Computed values

crystal, symmetry, system, method, remark, result
CoNi2Si6 (cobalt nickel silicide), "I4/mmm, tetragonal", -, DFT (PBE), -, DOS within ~0.2 eV of E_F 0.155 states/eV per atom
Cd3S2Se, P3m1, -, r2SCAN meta-GGA, -, calculated largest energy gap near the Fermi level 1.174 eV; calculated HOMO-LUMO energy gap ΔE_HL 1.174 eV
TaNb2P3 (tantalum niobium phosphide), "P-6m2, hexagonal", "Mn at the Nb position, 1 of 8 replaced", DFT (PBE), -, DOS within ~0.4 eV of E_F 0.327 states/eV per atom; electron spin polarization in an energy window around E_F 14.50 %; total spin magnetic moment of the cell 1.411 Bohr magnetons; highest spin moment of any atom 1.836 Bohr magnetons
SnPb3O4 (tin lead oxide), "I4mm, tetragonal", "two-dimensional crystal, layer number N = 1", rVV10, -, energy of cleavage 0.5 J m-2
Ta-Mn compound TaMn, "Cmmm, orthorhombic", "(100) slab, d_slab = 11.1 Å", DFT-LDA, -, total magnetic moment per atom 0.7 μB/atom
SrFe2As2 (strontium iron arsenide), "I4/mmm, tetragonal", "(101) slab, d_slab = 11.3 Å", WC, doubtful, DOS within ~0.2 eV of E_F 1.137 states/eV per atom
GaIn3Se3S, "Cm, monoclinic", -, PBE+D4, -, effective mass of electrons 0.10 mₑ
Ag4Na4SeSTe2, "I4mm, tetragonal", "neutral Na-site vacancy (next to 4 Ag, 1 Se and 4 Te), 24-atom host supercell, chemical potentials taken from the elemental phases", AM05, doubtful: it includes the strain energy of another functional's geometry, defect formation enthalpy ΔH_f 1.9 eV
Y2Sc3In3N8 (yttrium scandium indium nitride), "Pmm2, orthorhombic", -, r2SCAN meta-GGA, -, low-frequency dielectric constant 49
In5AlP6 (indium aluminum phosphide), "Pm, monoclinic", -, optB88-vdW, -, hole effective mass (harmonic mean over directions) 0.161 mₑ
CrS2 (chromium sulfide), "I-42d, tetragonal", "(110) slab, d_slab = 7.2 Å", DFT (PBE), "doubtful: the cells may differ in a second way, such as a distortion that only some of them made, so their differences needn't come from the stated change", DOS within ~0.2 eV of E_F 0.576 states/eV per atom; electron spin polarization in an energy window around E_F 46.28 %; highest spin moment of any atom 2.054 Bohr magnetons
beta-Sn3N4, "P63/m, hexagonal", "(0001) slab, d_slab = 5.2 Å", DFT (PBE), -, mean distance to the closest neighbouring atom 2.030 Å; extent of the slab's atomic coordinates along the surface normal 4.707 Å; shortest interatomic distance d_min 1.963 Å
TiHfCN, P4mm, -, PET-OMAD-S (machine-learned potential), -, bulk elastic modulus 248 GPa
Ni2In3, P-3m1, -, DFT (PBE), -, DOS within ~0.4 eV of E_F 0.363 states/eV per atom
Hg, "P63/mmc, hexagonal", "(11-20) slab, d_slab = 16.2 Å", DFT (PBEsol), doubtful, mean distance to the closest neighbouring atom 3.118 Å; extent of the slab's atomic coordinates along the surface normal 14.61 Å; shortest interatomic distance d_min 3.083 Å
MoPBr, "P63mc, hexagonal", "two-dimensional crystal, layer count 3", r2SCAN+rVV10, -, calculated band gap 0.0 eV